Simulation summary

compound & space group & method & formation energy [eV per atom] \\
\hline
La7 Te8 & Fm$\bar{3}$m & r2SCAN+rVV10 & -1.85 \\
Pt2 Ta1 & Cmcm & revTPSS & -0.74 \\
Cd1 O6 Sn2 Sr1 & R$\bar{3}$ & DFT-HSE06 & -1.84 \\
I1 In1 Pb1 Se1 & R3m & r2SCAN+rVV10 & -0.55 \\